Computed values

Crystal; System; Functional; Remark; Energy of co-adsorption of both molecules prior to reaction (exothermic negative) [eV]; ΔE (separated reactants → separated products) [eV]; rxn energy (sep. reactants → sep. products, best site found) [eV]; Reaction energy from separated reactants to adsorbed products [eV]; Total desorption energy of the two gaseous products [eV]
(101) surface of α-cristobalite SiO2 with a single-silanol density of 4.9 nm⁻²; etch step (*CH2)Si(CH3)3 + HF(g) + NH3(g) → *CH3 + NH3(g) + SiF(CH3)3(g) (HF breaking the last Si-C back bond, with NH3 as the proton's relay), 1.63 nm² slab model; HSE06-D3(BJ)//r2SCAN+rVV10; not checked against measurements; -1.55; -1.09; -1.15; -2.08; 0.99